DFT results

Calculations on AlCu2Ca (P63/mmc) with DFT-LDA yield a mean density of states in a window of roughly ±0.2 eV centred on E_F of 0.435 states/eV per atom.
Calculations on a neutral Ir_Zn center (site 3 of 4) in Zn6CuIr (Pmm2) (calculated in a cell of 32 atoms) with r2SCAN meta-GGA yield a mean density of states in a window of roughly ±0.4 eV centred on E_F of 0.327 states/eV per atom.
With r2SCAN meta-GGA, we obtain for an As_Ge center (site 3 of 3) in ordered SrSi0.25Ge0.75 (Pmm2) (site fraction 1/12) a substitutional energy of -0.42 eV.
Calculations on a Cu_Co center in Pt2CoCr (P4/mmm) (site fraction 1/8) with r2SCAN meta-GGA yield a mean density of states in a window of roughly ±0.4 eV centred on E_F of 0.777 states/eV per atom, a spin polarisation near the Fermi level of 30.10 %, a total spin moment per cell of 40.07 μB and a largest on-site spin moment of 3.133 μB.
With HSE06 hybrid DFT, we obtain for an Al_Ti center in MoSi2-type PdTi2 (site fraction 1/18) a mean density of states in a window of roughly ±0.4 eV centred on E_F of 0.539 states/eV per atom.
Calculations on the (100) surface of Cs2PbBr4 (C2/m) (18.7 Å film) with HSE06 hybrid DFT yield an IP of 5.90 eV.
Calculations on H substituting for F in a sheet of ZrP2O6F2 (1 in 6) with HISS (remark: doubtful) yield a conduction band minimum below the vacuum level of 2.27 eV.
With GW (G0W0 from r²SCAN), we obtain for Ag3CsSe2 (C2/m) a computed E_g of 0.94 eV.